Simulation summary

When tetragonal Na4LiAlSe4 (I-4) is calculated with r²SCAN, the net magnetic moment μ is 0.0 μB/atom.
When Li2AuBi (F-43m) is calculated with r²SCAN, the ΔE<sub>f</sub> is -0.5 eV per atom.
When CsFeCrO<sub>4</sub> (P31c, #159) is calculated with PBE, the net magnetic moment μ is 0.4 μB/atom.
When SrAgGe (P6<sub>3</sub>/mmc, #194) is calculated with r²SCAN, the ΔE<sub>f</sub> is -0.5 eV per atom.
When Cs<sub>2</sub>SbBr<sub>6</sub> (R-3m, #166) is calculated with r²SCAN, the ρ<sub>calc</sub> is 4.34 g cm⁻³, the energy relative to competing phases is 15 meV/atom, the cohesion energy is 2.62 eV per atom and the density of states at the Fermi level is 0.46 per eV per atom.
When NiIr<sub>5</sub>P (P4/mmm, #123) is calculated with r²SCAN, the ρ<sub>calc</sub> is 17.84 g cm⁻³, the cohesion energy is 6.24 eV per atom and the density of states at the Fermi level is 0.828 per eV per atom.
When TlCrS2 (R-3m) is calculated with LAK, the calculated offset of the lowest direct bandgap above the fundamental bandgap in the LAK meta-GGA is 1.12 eV.
We ran HSE06 on LiAgPdI<sub>6</sub> (P312, #149) and found that its calculated smallest direct band-gap energy E<sub>g</sub>,dir is 0.77 eV.